DFT results

r²SCAN predicts that the neutral point defect H(i) in orthorhombic La3IrAu (Cmcm, No. 63) (30 atoms per supercell) has a DOS near E_F (about ±0.4 eV) of 0.851 states/eV per atom.
HSE gives the (10-10) surface of NaAcPo2 (R-3m) (8.3 Å film) an ionization energy of 4.68 eV.
PBEsol+SOC gives orthorhombic Ti5Pd (Cmmm, No. 65) a DOS near E_F (about ±0.4 eV) of 1.484 states/eV per atom.
GGA-PBEsol gives Cu4InSb (F-43m) a cell volume per atom of 15.1 Å3/atom.
HSE gives a (10-10) surface slab of MgScCu2 (thickness: approx. 11 Å, indexing: ordered cell, substitution: Pd for outermost Cu) a DOS near E_F (about ±0.2 eV) of 0.497 states/eV per atom.
HSE gives the (10-10) surface of Zr2Pd4ZnAl (P-3m1) (3.7 Å film) an electron work function of 3.85 eV.
HISS predicts that the (010) surface of monoclinic cobalt pyrophosphate (P21/c, No. 14) (film thickness 4.8 Å) (remark: not the ground state) has a total magnetic moment per atom of 0.55 μB/atom.
PBEsol+D3(BJ) predicts that tetragonal MgAg2I4 (I-42m, No. 121) has an E_form of -0.85 eV/atom.
r²SCAN gives the point defect As(Sn) (8-fold site) in tetragonal Y2Sc4Sn3O2 (I4/mmm, No. 139) (1 in every 9 substituted) a DOS near E_F (about ±0.4 eV) of 0.521 states/eV per atom.
GGA-PBEsol gives the point defect Sb(Si) (4-fold site) in orthorhombic Ca2CuZn4Si3 (C222, No. 21) (1 in every 9 substituted) a substitution energy E_sub of -0.10 eV.
PET-MAD-S 1.6 (machine-learned potential) predicts that trigonal CsLiZrF6 (P312, No. 149) has a cell volume per atom of 18.5 Å3/atom.
r²SCAN+rVV10 gives cubic MgHfPd2 (Fm-3m, No. 225) a DOS near E_F (about ±0.4 eV) of 0.557 states/eV per atom.